formula & space group & case & method & remark & result \\
\hline
Ca6Pd5Ag & Cmmm & (010) surface, 14.9 Å film & DFT-PBEsol & doubtful & density of states within about 0.2 eV of the Fermi level 0.337 states/eV per atom \\
Co2Ni & I4/mmm & (110) surface, 8.6 Å film & AM05 & - & density of states within about 0.2 eV of the Fermi level 1.323 states/eV per atom; spin polarisation near the Fermi level -72.58 %; largest spin moment on one atom 1.835 μB \\
Ga$_4$S$_3$Te$_3$ & No. 8 & atomically thin sheet, 2 monolayers & HSE06+D3(BJ) & - & density of states within about 0.2 eV of the Fermi level 0.132 states/eV per atom \\
AlZn$_2$Y$_2$(100) surface & No. 127 & film 13.8 angstroms in thickness & r2SCAN+rVV10 & - & density of states within about 0.2 eV of the Fermi level 0.850 states/eV per atom \\
Mg3PtPd2 & P4/mmm & - & vdW-DF-cx & - & density of states within about 0.2 eV of the Fermi level 0.269 states/eV per atom \\
NiRh$_8$ & No. 139 & - & HSE03 & - & density of states within about 0.2 eV of the Fermi level 1.224 states/eV per atom \\
RhTiP & No. 189 & - & vdW-DF-cx & - & density of states within about 0.2 eV of the Fermi level 0.519 states/eV per atom \\
Sc$_5$Sb$_4$Te & No. 87 & - & hybrid DFT (HSE06) & - & density of states within about 0.2 eV of the Fermi level 0.209 states/eV per atom \\
Ta$_2$Te$_2$Se & No. 12 & atomically thin sheet, 1 layer thick & r2SCAN+D3(BJ) & - & density of states within about 0.2 eV of the Fermi level 0.419 states/eV per atom \\
K$_2$OsBr$_6$ (potassium hexabromoosmate(IV)) & No. 12 & (110) surface, film 11.7 angstroms in thickness & DFT-PBEsol & - & density of states within about 0.2 eV of the Fermi level 0.595 states/eV per atom; spin polarisation near the Fermi level -99.45 %; largest spin moment on one atom 1.268 μB \\
In$_8$Au(110) surface & No. 139 & film 13.9 angstroms in thickness & DFT-PBEsol & - & density of states within about 0.2 eV of the Fermi level 0.425 states/eV per atom \\
Sr$_2$P & No. 166 & - & DFT-PBEsol & - & density of states within about 0.2 eV of the Fermi level 0.548 states/eV per atom; mean Fermi velocity 3.250 10⁵ m/s \\
Sn$_2$Ta(0001) surface & No. 180 & film 7.4 angstroms in thickness & optPBE-vdW & - & density of states within about 0.2 eV of the Fermi level 1.141 states/eV per atom \\
Rh$_2$Ta(101) surface & No. 141 & film 7.6 angstroms in thickness & HISS & - & density of states within about 0.2 eV of the Fermi level 0.477 states/eV per atom \\
Rh$_3$TaTi$_2$(110) surface & No. 123 & film 4.1 angstroms in thickness & DFT (r2SCAN) & - & density of states within about 0.2 eV of the Fermi level 0.988 states/eV per atom \\
Al$_3$Ni$_2$Pt(10$\bar{1}$0) surface & No. 164 & film 10.8 angstroms in thickness & HISS & - & density of states within about 0.2 eV of the Fermi level 0.344 states/eV per atom \\
VNb$_2$ZrN$_4$(100) surface & No. 44 & film 4.5 angstroms in thickness & DFT-PBEsol & - & density of states within about 0.2 eV of the Fermi level 0.782 states/eV per atom \\
SnGe$_4$C & No. 8 & - & hybrid DFT (HSE06) & - & density of states within about 0.2 eV of the Fermi level 0.075 states/eV per atom \\
AlCu$_2$Ba & - & (11$\bar{2}$0)-oriented film, thickness: approx. 13 Å, indexing: ordered cell, substitution: La for outermost Ba & DFT (r2SCAN) & - & density of states within about 0.2 eV of the Fermi level 0.662 states/eV per atom \\
Fe$_2$Ti$_4$As$_3$(010) surface & No. 38 & film 5.5 angstroms in thickness & r2SCAN+rVV10 & doubtful & density of states within about 0.2 eV of the Fermi level 0.678 states/eV per atom; spin polarisation near the Fermi level -10.28 %; largest spin moment on one atom 3.036 μB \\
MgAuSb & F-43m & (110) surface, 13.7 Å film & r2SCAN+D3(BJ) & - & density of states within about 0.2 eV of the Fermi level 0.157 states/eV per atom \\
W5Mo3 & R32 & (10-10) surface, 10.2 Å film & HISS & - & density of states within about 0.2 eV of the Fermi level 0.555 states/eV per atom \\
Ti2NbCN2 & I4mm & (110) surface, 10.7 Å film & WC & - & density of states within about 0.2 eV of the Fermi level 0.371 states/eV per atom \\
Ta$_2$Hf$_2$C$_3$(001) surface & No. 12 & film 15.9 angstroms in thickness & DFT (r2SCAN) & - & density of states within about 0.2 eV of the Fermi level 0.359 states/eV per atom \\